La2NiPd (space group Amm2, No. 38) (nonmagnetic calculation) was studied in r²SCAN, where its modulus of elasticity in shear equals 15 GPa and its E equals 42 GPa.
Within r²SCAN, Gd3Co8B6 (space group Fmmm, No. 69) is found to have an atomic volume of 11.1 Å³ per atom.